Compound; Symmetry; Case; Functional; Remark; Result
PbCd5Se6; R3; neutral vacant Cd site (VCd) (site 2 of 3), 24-atom supercell; DFT-HSE06; -; "avg. 1NN radial relaxation around the defect (+ outward, − inward) 0.015 Å; max. displacement of host atoms 0.337 Å"
(110) zinc-blende ZnPo surface; -; d_slab = 6.7 Å; DFT-HSE06; -; calculated Eg 1.7 eV
Hf6ZrC3N4; C2/m; neutral C self-interstitial (C_i), 42-atom supercell; DFT-r2SCAN; -; max. displacement of host atoms 0.615 Å
tetragonal spinel copper(II) chromite; -; substitutional Ga impurity at the Cu site (GaCu), 1/4 substitution; optPBE-vdW; doubtful: it includes the strain energy of another functional's geometry; substitution energy E_sub -2.1 eV
CaNiCN; P4/nmm; (100) surface, 5.1 Å film; PBEsol+DMFT; -; "largest persistent d-electron local moment in the paramagnet 0.035 Bohr magnetons; maximum instantaneous local moment of a d shell 0.814 Bohr magnetons; quasi-particle mass in units of the bare band mass 1.025"
Cs2NH5; Cm; (010) surface, 10.9 Å film; DFT (LDA); -; EA 0.9 eV
(100) Pd2In surface; Pnma; d_slab = 11.3 Å; WC; -; electron work function 4.3 eV
Ga2AlBAs4; Cm; -; r2SCAN+rVV10; -; formation energy from the elements -0.3 eV/atom
CrMnAl2; P4mm; -; HSEsol; -; calculated Eg 0.0 eV
BaCu6SeTe6; P2; substitutional Bi impurity at the Te site (BiTe) (site 2 of 4), 1/12 substitution; BEEF-vdW; doubtful: it includes the strain energy of another functional's geometry; substitution energy E_sub 0.9 eV
W2TiMoS8; Pmm2; substitutional As impurity at the S site (AsS) (next to 2 Mo and 1 W), 1/32 substitution; GFN1-xTB (tight binding); -; electronic DOS in a window of about ±0.4 eV centered on the Fermi energy 0.559 states/eV per atom
K2ZrF6; C2/c; -; DFT-PBEsol; -; formation energy from the elements -3.4 eV/atom
Pd3AgAu4In4; P3m1; -; SevenNet-0 (machine-learned potential); -; "elastic stiffness coefficient c11 113.0 GPa; elastic stiffness coefficient c12 123.6 GPa; elastic stiffness coefficient c13 86.54 GPa; elastic stiffness coefficient c33 127.2 GPa; elastic stiffness coefficient c44 3.07 GPa; highest zone-center phonon frequency of the computed cell 153.7 1/cm"
Sc2Rh5AlB2; P4/mbm; substitutional P impurity at the B site (PB), 1/8 substitution; r2SCAN+SOC; -; substitution energy E_sub -0.2 eV
HfIr8; I4/mmm; -; DFT (LDA); doubtful: it includes the strain energy of another functional's geometry; formation energy from the elements -0.3 eV/atom
arsenic(III) oxide; C2; -; r2SCAN+D3(BJ); -; electron effective mass m* 1.18 m₀
NiTeO2; R-3m; neutral O vacancy, 32-atom cell; DFT-r2SCAN; -; "electronic DOS in a window of about ±0.4 eV centered on the Fermi energy 0.331 states/eV per atom; spin polarization near the Fermi level 2.64 %; net magnetic moment of the simulation cell (spin only) 1.221 Bohr magnetons; maximum atom-resolved spin moment 1.632 Bohr magnetons"
Mg4NiCu; P4/mcc; Li substituting for Mg, 12.5% Li; DFT-r2SCAN; -; "a 6.264 Å; unit-cell parameter c 5.218 Å; avg. dopant–NN distance (4 neighbors) 2.663 Å; relative change in volume per atom -1.596 %"
(010) InGa2Al2P5 surface; Cm; d_slab = 7.8 Å; DFT-HSE06; -; calculated direct band gap 2.319 eV
(100) La2Rh2In surface; P4/mbm; d_slab = 11.4 Å; SevenNet-l3i5 (machine-learned potential); -; specific surface energy 0.7 J m⁻²
SnZnS2; -; substitutional Cu impurity at the Zn site (CuZn) in a sheet, 1/8 substitution; r2SCAN+D3(BJ)-ATM; -; substitution energy E_sub 1.5 eV
Ca4MgS5; Immm; neutral Ca self-interstitial (Ca_i), 30-atom simulation cell, with respect to the elemental phases; DFT-r2SCAN; -; defect formation enthalpy ΔHf 2.3 eV
K2NaNbSe4; I-42m; (100) surface, 15.9 Å film; TPSS; doubtful: it includes the strain energy of another functional's geometry; specific surface energy 0.1 J m⁻²
(010) Ti2W surface; P2_1/m; d_slab = 4.5 Å; r2SCAN+SOC; -; electron work function 4.4 eV